{"compound": "hexagonal La2O3", "system": "La-site Mn, N↑ − N↓ equivalent to 4 μB at q = 0 and 5 μB at q = -1", "method": "DFT (r2SCAN)", "mass-weighted displacement ΔQ between the charge states (0/-1) [amu^½ Å]": 8.73, "largest displacement of an atom between the charge states (0/-1) [Å]": 0.81}
{"compound": "dissociation of adsorbed RuH(PF2) into adsorbed Ru(PF2) and H on Ru(0001)", "method": "rev-vdW-DF2", "Ru-H distance in the transition state (breaking bond) [Å]": 2.34, "magnitude of the transition state's imaginary frequency (rigid slab) [cm-1]": 206, "net Bader charge on the adsorbate in the transition state [e]": -0.39, "zero-point correction to the forward barrier [eV]": -0.06}
{"compound": "diamond cubic Si", "system": "vanadium at an interstitial site, charge +2, spin 3/2, about Td symmetry, nucleus: Si with 4 Si at 2.34 to 2.42 Å and 1 V at 2.48 Å, 2.48 Å from the atom with the most spin, mean of 4 alike", "method": "DD-PBE0 on HSE06 geometries", "remark": "the isotropic part lacks core polarization", "isotropic ²⁹Si hyperfine coupling a [MHz]": 12.9, "axial ²⁹Si hyperfine coupling b (A∥ = a + 2b) [MHz]": -0.03}
{"compound": "amorphous In-Ga oxide (In:Ga = 3:1)", "system": "O atom (bonded to 4 In; 3.76 Å from the defect) at interstitial H (charge -1; as H on metal; nearest metals In at 1.7 Å, Ga at 2.3 Å, In at 3.0 Å, Ga at 3.2 Å and Ga at 3.2 Å)", "method": "HSE06 on r2SCAN geometries", "remark": "such values missed their lab check; a learned potential made the glass; the structure isn't a minimum in HSE06; usually not the lowest form at this charge; includes a lasting rearrangement of the glass", "quadrupole coupling C_Q of ¹⁷O [MHz]": -1.52}
{"compound": "pristine W(110)", "system": "O atom (bonded to Ru, and to 3 W of the surface; one of 3 alike) of intact adsorbed RuO4, surface concentration Γ = 0.88 nm⁻²", "method": "PBEsol ΔSCF on r2SCAN+rVV10 geometries", "remark": "its lab check passed, but had no case like this; partly dissociated, with a bond stretched by over 18%; at best metastable, as a reacted form is lower", "core-level O 1s binding energy (from the Fermi level, calibrated to one measured line) [eV]": 531.42}
{"compound": "SiO2/Si(001)", "system": "O atom (bonded to 2 Si at 1.63 Å with an angle of 127°; 2.7 Å from the defect's centre; 2.9 Å into the amorphous SiO2 from the interface) at a Si dangling bond (backed by three Si, a model of the Pb1 centre) with added OH (charge 0; 0.5 Å into the amorphous SiO2 from the interface) in a stack", "method": "HSE06 ΔSCF", "remark": "atoms' shifts narrowly missed their lab check; one small model of the interface", "core-level O 1s binding-energy shift (relative to the mean line inside the amorphous SiO2 without the defect) [eV]": 0.05}
{"compound": "isolated system of two neutral iridium atoms", "system": "lowest-energy spin-unrestricted solution found", "method": "scalar-relativistic MP2", "remark": "unlike r2SCAN's", "net number of unpaired spins (1.8 Å apart)": 0.00}
{"compound": "zinc- and silicon-codoped wurtzite AlN, with 8.33% and 8.33% of cation sites occupied, respectively", "system": "(0001)-oriented film at +2% epitaxial strain, biaxial, one Al40Zn4Si4N48 special quasirandom structure, uniform switching through the hexagonal layered (h-BN-type) phase", "method": "r2SCAN+rVV10", "volume per cation site (at the transition state) [Å³]": 18.83, "c/a ratio (at the transition state)": 1.374, "calculated band gap (at the transition state) [eV]": 3.7}
{"compound": "SiO2 (amorphous, dried, strained and exposed Si, free OH: 1.4/nm²)", "system": "N atom (bonded to 2 C and Hf; accepting an H bond from O) of intact adsorbed Hf(NEtMe)4, surface concentration Γ = 0.69 nm⁻²", "method": "PBEsol ΔSCF on r2SCAN+rVV10 geometries", "remark": "not checked against measurements; one small patch, and a learned potential made the glass; the surface is metastable, as it has a lower form; at best metastable, as a reacted form is lower", "core-level N 1s binding-energy shift (relative to N bonded to 2 C and Hf in gaseous Hf(NEtMe)4) [eV]": 0.68}
{"compound": "reaction Me-amd* → CH3CNCH3* + CH3N* on Ru/Si-terminated CsCl-type RuSi(110)", "system": "Me-amd: N,N'-dimethylacetamidinate", "method": "RPBE//rev-vdW-DF2", "remark": "not checked against measurements", "reaction energy (each species adsorbed separately) [eV]": 0.13}
{"compound": "Ti-doped t-Hf0.5Zr0.5O2 (P42/nmc, 6.25% Ti on cation sites)", "system": "epitaxial constraint: polar phase (001), biaxial strain -2%, orientation of lowest energy for this phase, 1 SQS, Hf15Zr15Ti2O64", "method": "r2SCAN+rVV10", "remark": "not checked against measurements", "shortest edge of the pseudocubic cell [Å]": 4.918, "middle edge of the pseudocubic cell [Å]": 5.104, "longest edge of the pseudocubic cell [Å]": 5.138}
{"compound": "TiSi2", "space_group": "Fddd, No. 70", "system": "free-standing [010] nanowire (d = 0.44 nm), crystal axes a, b, c in increasing length, each repeating unit containing 9 atoms as Ti3Si6", "method": "DFT (r2SCAN)", "remark": "partly reconstructed from the ideal cut; magnetic here, unlike the bulk, perhaps spuriously", "density of states at the Fermi level (broadened, with the Fermi level inside its gap) [states/(eV atom)]": 0.000}
{"compound": "(111) surface of fcc rhodium roughened by randomly placing 0.5 ML of rhodium atoms on lattice sites", "system": "mean over 2 configurations, 100 Å² surface unit cell", "method": "PBEsol + Boltzmann transport", "remark": "the same calculation in r2SCAN missed its lab check", "diffuseness 1 - p of electron scattering (share of drift momentum lost, 0 if specular)": 0.886, "added resistivity times thickness per surface of a thick film [μΩ cm nm]": 4.62}
{"compound": "bare Cu(111) surface", "system": "reaction C5HF6O2* + H2O → Hhfac + OH* at a full inhibitor layer of hexafluoroacetylacetone (enol) (bound by Hhfac → C5HO2F6* + ½ H2; 2.7 per nm²), A = 1.48 nm², P = 10 Pa", "method": "transition-state theory on optB88-vdW//r2SCAN+rVV10", "remark": "r2SCAN+rVV10 missed its lab check on layers' densities and losses; includes a rearrangement of the surface", "Arrhenius activation energy of the reaction from the adsorbed state (250 °C) [eV]": 0.92, "log10 of the rate constant of the reaction from the adsorbed state in s⁻¹ (250 °C)": 3.0}
{"compound": "δ-TiN", "system": "Ti-site Cu", "method": "DFT (r2SCAN)", "remark": "not checked against measurements", "isotropic principal value of the elastic dipole (positive if it expands the crystal) [eV]": 0.6}
{"compound": "gaseous SnFCl", "system": "name: chlorofluorotin", "method": "binary-encounter-Bethe (BEB) theory on Hartree-Fock orbitals with an ωB97M-V threshold", "peak total electron-impact ionization cross section [Å²]": 7.55}
{"compound": "gas-phase dissociative electron attachment e⁻ + i-C3F7CN → i-C3F7⁻ + CN", "system": "parent molecule: heptafluoroisobutyronitrile", "method": "r2SCAN-D4//ωB97X-D3(BJ)", "remark": "not checked against measurements", "thermochemical threshold energy at 0 K [eV]": 2.11}
{"compound": "Cl atom transfer from adsorbed WOCl3 to the Si-terminated (112) surface of tetragonal WSi2, leaving WOCl2*", "method": "rev-vdW-DF2", "remark": "this method puts whole depositions too far uphill; the surface itself rearranges", "reaction energy (each species adsorbed separately) [eV]": -0.80}
{"compound": "the gas-phase reaction PdCp(allyl) + H2O → Pd(allyl)(OH) + CpH", "method": "ωB97M-V//PBE0-D3(BJ)", "remark": "not checked against measurements", "reaction enthalpy at 298 K [kJ/mol]": 135.1, "Gibbs energy of reaction at 298 K and 1 bar [kJ/mol]": 126, "Gibbs energy of reaction at 500 K and 1 bar [kJ/mol]": 119, "Gibbs energy of reaction at 700 K and 1 bar [kJ/mol]": 112}
{"compound": "amorphous InGaZnO4 of low density (5.24 g/cm³)", "system": "Ga atom (bonded to 4 O; 3.04 Å from the defect) at an O vacancy (charge +2; the missing O was bonded to 1 In, 1 Ga and 1 Zn; nearest metals Zn at 2.2 Å, Ga at 3.0 Å, Zn at 3.4 Å, In at 3.4 Å and Zn at 3.4 Å)", "method": "DFT (r2SCAN)", "remark": "not checked against measurements; a learned potential made the glass; the structure isn't a minimum in HSE06; includes a lasting rearrangement of the glass; without the cell's charged background, about 0.2 eV higher per unit of positive charge; with the core hole its sign may differ", "initial-state Ga 1s binding-energy shift (relative to its element's mean in the defect-free film) [eV]": 0.20, "initial-state Ga 1s binding-energy shift (relative to the same atom without the defect) [eV]": 0.36}
{"compound": "the reaction MoO2* → MoO* + O* on Mo/N-terminated β-Mo2N(001)", "method": "r2SCAN+rVV10//rev-vdW-DF2", "remark": "this method puts whole depositions too far uphill", "reaction energy (each species adsorbed separately) [eV]": 1.67}
{"compound": "the aqueous equilibrium [CdCl2(H2O)4] + Cl⁻ ⇌ [CdCl3(H2O)3]⁻ + H2O", "method": "DLPNO-CCSD(T)/CBS//B3LYP-D4 plus ωB97M-V/SMD solvation with no outer waters", "remark": "the same calculation in ωB97M-V/SMD missed its lab check; the method's mean absolute error on like measurements is 9.5 log units", "log10 of the binding constant at 25 °C": 6.5}
{"compound": "a-GaZnO (Ga:Zn = 1:2)", "system": "Zn atom (bonded to 4 O; 3.91 Å from the defect) at an O vacancy (charge 0; the missing O was bonded to 2 Ga and 1 Zn; nearest metals Ga at 1.6 Å, Ga at 1.6 Å, Zn at 2.9 Å, Zn at 3.4 Å and Zn at 3.4 Å)", "method": "LAK on r2SCAN geometries", "remark": "such values missed their lab check; a learned potential made the glass; includes a lasting rearrangement of the glass", "quadrupole coupling C_Q of ⁶⁷Zn [MHz]": -20.4}
{"compound": "reaction PtBr2(g) + e⁻ → PtBr⁺(g) + Br⁻(g) + e⁻", "method": "r2SCAN-D4//ωB97X-D3(BJ)", "remark": "not checked against measurements", "thermochemical threshold energy at 0 K [eV]": 9.47}
{"compound": "second transition state in the aqueous cleavage of the Si-C bond of SiF-CH2 at a corner of the cage Si4(CH2)6, whose other corners bear H (a cluster model of SiC) by F⁻", "system": "3 further explicit waters, etchant at 1 mol/L, associative path; at this point: Si-C breaks and 2 H transfers", "method": "B3LYP-D4/C-PCM", "Si-C distance (bond to the leaving group) [Å]": 2.978, "magnitude of the imaginary frequency [cm-1]": 320}
{"compound": "gas-phase reaction Ru(C2H5)Cp(CO)2 + cyclo[OSiH2OSiH2OSiH2OSiH2] → Ru(OSiH2OSiH2OSiH2OSiH2CH2CH3)Cp(CO)2", "system": "second reactant: a molecular model of a siloxane ring of four Si; surface modeled: silica", "method": "ωB97X-D3(BJ)", "Ru-C distance (reacting bond in the first reactant) [Å]": 2.13, "Ru-C Mayer bond order (reacting bond in the first reactant)": 0.91, "Hirshfeld charge on the Ru in the first reactant [e]": 0.33, "Si-O distance (reacting bond in the second reactant) [Å]": 1.63, "Si-O Mayer bond order (reacting bond in the second reactant)": 1.12, "Hirshfeld charge on the Si at the reaction site in the second reactant [e]": 0.5}
{"compound": "CaF2-type PtAl2", "method": "DFT (PBEsol)", "remark": "not checked against measurements", "electron-phonon coupling constant λ": 0.401, "transport electron-phonon coupling constant λ_tr": 0.385, "logarithmic average phonon energy ω_log [meV]": 15.7}
{"compound": "amorphous In2O3", "system": "In atom (bonded to 6 O; 3.97 Å from the defect) at an O vacancy holding one H (charge +1; as H on metal; the missing O was bonded to 3 In; nearest metals In at 1.9 Å, In at 2.0 Å, In at 2.9 Å, In at 3.6 Å and In at 3.7 Å)", "method": "LAK on r2SCAN geometries", "remark": "such values missed their lab check, which had only other elements; a learned potential made the glass", "quadrupole coupling C_Q of ¹¹⁵In [MHz]": -75}
{"compound": "Pd2Zn", "space_group": "Pnma, No. 62", "method": "optB88-vdW//rev-vdW-DF2", "remark": "not checked against measurements; counts from a falsely ferromagnetic state of an element", "formation energy [eV/atom]": -0.5}
{"compound": "gaseous SiF3(NMe2)", "system": "name: (dimethylamino)trifluorosilane", "method": "CCSD(T)//ωB97X-D3(BJ)", "remark": "not checked against measurements", "vertical ionization energy [eV]": 9.67, "adiabatic ionization energy [eV]": 9.02}
{"compound": "the aqueous cleavage of the Si-O bond of SiH2(OH)-OSiH3 (a cluster model of hydrogen silsesquioxane) by OH⁻", "system": "3 further explicit waters, etchant at 1 mol/L, associative path", "method": "LC-ωPBE-D3(BJ)/SMD//B3LYP-D4", "remark": "this method missed its lab check; the change with temperature is unreliable", "log10 of the Eyring rate per bond in s⁻¹ (80 °C, 1 mol/L of etchant)": 5.4}
{"compound": "amorphous InGaZnO_x (In/Ga/Zn molar ratio 4/1/1)", "system": "In atom (neighbours O at 2.01, 2.11, 2.12, 2.20 and 2.25 Å; nearest metal In at 3.16 Å), pristine structure from quench run 1", "method": "DFT (r2SCAN)", "remark": "not checked against measurements; a learned potential made the glass", "initial-state In 1s binding-energy shift (relative to its element's mean in the defect-free film) [eV]": 0.17}